| compound | theory | remark | harmonic phonon specific heat at 100 K [J/g·K] | harmonic phonon specific heat at 150 K [J/g·K] | harmonic phonon specific heat at 200 K [J/g·K] | harmonic phonon specific heat at 250 K [J/g·K] | harmonic phonon specific heat at room temperature [J/g·K] | harmonic phonon specific heat at 400 K [J/g·K] |
|---|---|---|---|---|---|---|---|---|
| amorphous ZrO₂-SiO₂ (molar ratio 83:17) | r²SCAN+rVV10 | a learned potential made the glass | 0.185 | 0.292 | 0.376 | 0.438 | 0.485 | 0.546 |